Computed values

At the WC level, BSiGeAs (P-4) (remark: doubtful: it includes the strain energy of another functional's geometry) shows a formation enthalpy of 0.0 eV/atom. At the MACE-MPA-0 (machine-learned potential) level, Al$_3$CuLiNiZr$_3$ (P-62c, no. 190) shows a formation enthalpy of -0.4 eV/atom. At the DFT (r2SCAN) level, Ag$_2$GeS$_2$Te (Cmc2$_1$, no. 36) shows a formation enthalpy of -0.2 eV/atom. According to hybrid DFT (HSE06), ZrVGe (I4/mmm) (remark: doubtful: it includes the strain energy of another functional's geometry) has a formation enthalpy of -0.8 eV/atom.